Calculated properties

Q: What does PBEsol give for Cu3Pt (P4/nmm) (+1.2% biaxial strain in the (001) plane)?
A: The density of states N(E) averaged over approximately EF ± 0.2 eV is 0.516 states/eV per atom and the average in-plane stress (σxx + σyy)/2 (tensile > 0) is 1.107 GPa.

Task: estimate the HSEsol result for AlV2 (Cmcm) (remark: without LO-TO splitting).
Answer: ω_max(Γ) 400 cm^-1